First-principles data

With HSE, we obtain for Mg incorporated on the Si sublattice paired with Mg incorporated on the Si sublattice in 4H-SiC (h and k Si sites, moment 2 μB for q = 0 and 3 μB for q = -1, metastable structure for q = -1) (remark: the spin is unsure; may be a broken-symmetry spin state; such barriers missed their lab check, and real ones can be far lower) a nonradiative hole capture barrier in the Marcus approximation, charge state -1 before capture of 0.17 eV. Calculations on a substitutional Bi dopant paired with a Si interstitial in c-Si (net spin moment: 1 μB for charge +2, 0 μB for charge +1, metastable defect configuration for charge +2) with r²SCAN (remark: one charge is never the lowest (negative U); the pair isn't bound at some charges; one vibration describes it poorly; from an extrapolated curve; such barriers missed their lab check, and real ones can be far lower) yield a Marcus barrier for electron capture in charge state +2 of 0.05 eV and a nonradiative hole capture barrier in the Marcus approximation, charge state +1 before capture of 0.07 eV. With r²SCAN, we obtain for a missing Ga atom in zinc-blende GaP (F-43m) (total magnetic moment 2 μB for q = -1 and 1 μB for q = -2) (remark: the carrier changes its orbital on the way; such barriers missed their lab check, and real ones can be far lower) a Marcus barrier for electron capture in charge state -1 of 1.89 eV and a nonradiative hole capture barrier in the Marcus approximation, charge state -2 before capture of 0.42 eV. With HISS, we obtain for a Rh interstitial defect in zinc-blende GaAs (F-43m) (total magnetic moment 2 μB for q = +1 and 1 μB for q = 0) (remark: such barriers missed their lab check, and real ones can be far lower) a nonradiative hole capture barrier in the Marcus approximation, charge state 0 before capture of 0.89 eV.